First-principles data

According to r2SCAN+rVV10, tetrakis(dimethylamido)hafnium adsorbed on a full inhibitor layer of ethanol (bound by EtOH → C2H5O* + ½ H2; 5.7 per nm²), less one molecule per cell, on Ru (0001), bare (1.57 nm² cell) (remark: the inhibitors move aside, over an unknown barrier) has a shortest H–Ru distance between the molecule and the surface (H in the molecule, Ru in the surface) of 2.58 Å, a precursor Hf height above the top non-hydrogen atom of the undisturbed layer of 2.0 Å and a Bader charge of the adsorbate of 0.00 e.